Simulation summary

Aurivillius-phase SrBi2Ta2O9 (Cmc21, orthorhombic), point defect Ru_Bi
functional: r2SCAN
remark: this charge state isn't settled
Bader charge on Ru for defect charge state q = +3: 2.14 e